First-principles data

When a neutral Se interstitial in ScSbSe2Te [P1] (40-atom cell) is calculated with ωB97X, the calculated maximum bandgap in the neighbourhood of the Fermi energy is 5.546 eV and the calculated gap between the highest occupied and lowest unoccupied levels is 5.546 eV.
We ran AM05 on the (010) surface of YTaN2O [Pmc21] (12.2 Å film) (remark: doubtful: it includes the strain energy of another functional's geometry) and found that its surface energy σ is 0.87 J/m².
When the v_Pd⁰ defect in VPd2Au2 [I4/mmm] (25-atom supercell, referenced to the pure elements) is calculated with MACE-MPA-0 (machine-learned potential), the E_f is 1.88 eV.
We ran PET-OMat-S (machine-learned potential) on the K_Ba defect in BaTaSe3 [P6_3/mmc] (1/6 substitution) and found that its substitution energy is 1.27 eV.